## TaMnNi14 [P4/mmm], neutral vacant Ni site (site 2 of 5), supercell size: 32 atoms
DFT-PBEsol results
DOS within ~0.4 eV of EF: 1.338 states/eV per atom
DOS spin polarization near EF: -26.64 %
total spin moment per cell: 14.75 Bohr magnetons
largest single-site spin moment (m_max): 2.937 Bohr magnetons